First-principles data

crystal; symmetry; case; theory; avg. in-plane stress (+ = tension) [GPa]
Co3Pt2; P-3m1; -0.75% biaxial strain in the (0001) plane; DFT-PBEsol; -4.271
Sb2InSn; No. 123; -3% (001) biaxial strain, out-of-plane dimension fixed; PBEsol+D3(BJ)-ATM+SOC; -6.716
InBi; P4/nmm; -3.6% biaxial strain in the (100) plane, other dimensions held; MS0; -3.609
Pb2ZrSnO6; Pm; +1.5% biaxial strain in the (001) plane, other dimensions held; DFT-r2SCAN; 4.465